Simulation summary

According to HSE, a S-on-O substitution paired with a Ca-on-Hf substitution in monoclinic hafnium(IV) oxide (remark: Ca_Hf–S_O(+4) may not be converged) has a metastable transition level (5+/4+) above E_v of 0.02 eV, a metastable transition level (5+/4+) below E_c of 5.67 eV, a metastable transition level (4+/3+) above E_v of 1.88 eV and a metastable transition level (4+/3+) below E_c of 3.81 eV.

At the HSE level, a P-on-Si substitution paired with a Ge-on-Si substitution in beta-trisilicon tetranitride (remark: Ge_Si–P_Si(-3) has rearranged away from the named sites; some electrons of Ge_Si–P_Si(-3) may be the host's own) shows a metastable triple acceptor level (2-/3-) above E_v of 4.67 eV and a metastable triple acceptor level (2-/3-) below E_c of 1.11 eV.

At the PBE0 level, a N-on-O substitution in hafnium(IV) silicate (I41/amd) (remark: N_O(+5) may not be converged; the host may rearrange around N_O(+5)) shows a metastable transition level (5+/4+) above E_v of 1.32 eV.

According to r²SCAN, a Sc-on-Hf substitution paired with a Ga-on-Hf substitution in ordered Hf0.5Zr0.5O2 (Pc) (alloy in an ordered configuration) (remark: the host may rearrange around Ga_Hf–Sc_Hf(0)) has a metastable acceptor level (0/-) above E_v of 0.41 eV.